formula  system  theory  remark  result
amorphous Ga-Zn oxide (Ga:Zn = 1:5)  O atom (neighbours Ga at 1.84 Å (which has 4 O), Zn at 1.90 Å (4 O), Zn at 1.98 Å (4 O)), defect-free, quenched sample 2, 1 eV broadening, energy scale calibrated to ZnO's measured peak  r2SCAN with a full core hole  not checked against measurements; a learned potential made the glass  X-ray absorption cross-section σ at O K-edge peak 1 of 2 1.08 Mb; maximum cross-section σ_max of O K-edge absorption peak 2 of 2 0.63 Mb
amorphous InGaZnO4 (cooled at 270 K/ps)  O atom (of a hydroxyl; neighbours Ga at 1.92 Å (which has 4 O), Zn at 2.17 Å (4 O), In at 2.19 Å (6 O); H at 0.989 Å; 0.99 Å from the defect) at interstitial H (charge +1; as a hydroxyl; nearest metals Ga at 2.4 Å, Zn at 2.6 Å, Ga at 2.6 Å, In at 2.7 Å and In at 2.7 Å), 1 eV broadening, energy scale calibrated to ZnO's measured peak  r2SCAN with a full core hole  not checked against measurements; a learned potential made the glass  X-ray absorption cross-section σ at O K-edge peak 1 of 3 1.09 Mb; maximum cross-section σ_max of O K-edge absorption peak 2 of 3 1.05 Mb; absolute height of the 3rd of 3 oxygen K-edge absorption peaks 1.02 Mb
amorphous indium-gallium oxide (1:5 In:Ga)  O atom (neighbours Ga at 1.88 Å (which has 5 O), Ga at 1.91 Å (5 O), Ga at 1.95 Å (5 O)), pristine structure from quench run 2, 1 eV line broadening, absolute energy scale set by the measured peak of ZnO  r2SCAN with a full core hole  not checked against measurements; a learned potential made the glass  X-ray absorption cross-section σ at O K-edge peak 1 of 4 1.62 Mb; maximum cross-section σ_max of O K-edge absorption peak 2 of 4 0.64 Mb; absolute height of the 3rd of 4 oxygen K-edge absorption peaks 0.81 Mb; σ_abs at the 4th of 4 O K-edge maxima 0.51 Mb